First-principles data

According to RPBE//rev-vdW-DF2, the decomposition of surface-bound CH₃CCHCCH to surface-bound CH₂CCHCCH and hydrogen adatom on Mo(321) (remark: not checked against measurements) has a reaction energy (each species adsorbed separately) of -0.12 eV.

At the B2GP-PLYP-D3(BJ)//ωB97X-D3(BJ) level, the gas-phase dissociative electron attachment e⁻ + GeMe3I → GeMe2I + CH3⁻ (remark: not checked against measurements) shows a thermochemical threshold energy at 0 K of 3.34 eV.

According to r2SCAN+rVV10, one Sn atom on free-standing pristine monolayer 1T-HfSe2 (where it lands) has a Bader charge of Sn of 0.96 e, a shortest Sn-Se distance of 2.71 Å and a shortest Sn-Hf distance of 3.35 Å.

At the GGA-PBEsol level, Pca2₁ ZrO₂ with 3.12% Mg on cation sites, compensated by vacancies on 1.56% of O sites ((111) film at +1% biaxial strain, one quasi-random Zr31MgO63 cell, uniform polarization reversal through the tetragonal structure) (remark: the same calculation in r2SCAN+rVV10 missed its lab check; real films switch at far lower fields) shows an intrinsic coercive field from the path's steepest slope (forward) of 8.0 MV/cm and an intrinsic coercive field from the path's steepest slope (backward) of 6.1 MV/cm.

At the r2SCAN ΔSCF on r2SCAN+rVV10 geometries level, an F atom (bonded to Si of the surface; F-surface Si 1.61 Å) of reacted XeF2 (split into Xe (with no bond to the surface) and 2 × F (on Si)) on Si₃N₄ (amorphous, 4.3 NH₂ + 4.3 NH per nm²) (coverage 0.86 per nm²) (remark: not checked against measurements; one small patch, and a learned potential made the glass; the surface is metastable, as it has a lower form; other products may be lower) shows a core-level F 1s binding-energy shift (relative to F bonded to Xe in gaseous XeF2) of -0.97 eV, an initial-state part of the F 1s shift (relative to F bonded to Xe in gaseous XeF2) of -0.61 eV and a final-state (screening) part of the F 1s shift (relative to F bonded to Xe in gaseous XeF2) of -0.36 eV.

According to PBEsol + Boltzmann transport with a constant mean free path, the lutetium osmium boride LuOsB₂ (space group Pnma) (r2SCAN structure, axes b < a < c) (remark: not checked against measurements) has a transverse orbital magnetoresistance Δρ/ρ (averaged over three axes, with field times mean free path at 100 T nm) of 2.0 %, a transverse orbital magnetoresistance Δρ/ρ (averaged over three axes, with field times mean free path at 1000 T nm) of 58 %, a longitudinal orbital magnetoresistance Δρ/ρ (averaged over three axes, with field times mean free path at 100 T nm) of 1.1 % and a longitudinal orbital magnetoresistance Δρ/ρ (averaged over three axes, with field times mean free path at 1000 T nm) of 19 %.

At the r2SCAN meta-GGA level, tetragonal (P42/nmc) ZrO₂:Sr with Sr at a cation-site fraction of 3.12% and compensating V_O at an O-site fraction of 1.56% (clamped to the polar phase's (001) plane at 0% biaxial strain, in its own lowest orientation, one quasi-random Zr31SrO63 cell) (remark: the same calculation in r2SCAN+rVV10 missed its lab check; the tetragonal cell has distorted in this method) shows an energy relative to the polar Pca21 film of 24.4 meV per formula unit.

At the r2SCAN meta-GGA level, the titanium silicide TiSi₂ (space group Fddd) (C54 structure, axes b < a < c, in shear on (001) along [110], other stresses relaxed) shows a volume change (at 21% shear strain) of 0.6 %, a volume change (at 23.6% shear strain) of 0.9 %, a volume change (at 24.5% shear strain) of 1.0 %, a volume change (at 25.4% shear strain) of 1.1 %, a volume change (at 26.2% shear strain) of 1.3 % and a volume change (at 28% shear strain) of 1.6 %.

At the r2SCAN+rVV10 level, the reaction HCl(g) → HCl(surface, split or whole) on hydroxylated α-Al₂O₃(0001) (15.3 μ-OH nm⁻²) after adsorbing 1.5 HCl nm⁻² (1.37 nm² cell) (remark: not checked against measurements) shows a mean reaction energy (from zero up to this coverage) of -0.94 eV and a mean reaction energy (from 0.7 per nm² up to this coverage) of -0.84 eV.

According to r2SCAN-D4//ωB97X-D3(BJ), the gas-phase dissociation HfCp2Cl → HfCp2 + Cl (remark: not checked against measurements; a ground state's spin is unsure) has a bond dissociation energy at 0 K of 5.42 eV.

According to r2SCAN+rVV10, the reaction Si-O + HBr → Si-Br + H-O of one molecule with one Si-O bond in porous methylated silica glass (SiCOH) containing two CH3 groups per three Si (modeled by Si₂₇C₁₈O₄₅H₅₄) (at one 1.62 Å bond picked as typical, with the attacked Si bonded to 3 O and 1 C, and the leaving O to 2 Si at an angle of 141° to the bond, at the transition state) (remark: the glass is a bond-switching model) has a Bader charge of the attacked Si of 2.99 e, a Bader charge of the leaving O of -1.54 e, a Bader charge of the molecule's Br of -0.67 e and a Bader charge of the transferred H of 0.66 e.

According to a collision-limit estimate on CCSD(T)//PBE0-D3(BJ), the gas-phase reaction BCl3(OMe2) → BCl3 + Me2O (remark: not checked against measurements) has a log10 of an upper bound on the high-pressure rate constant in s⁻¹ (200 °C) of 12.1.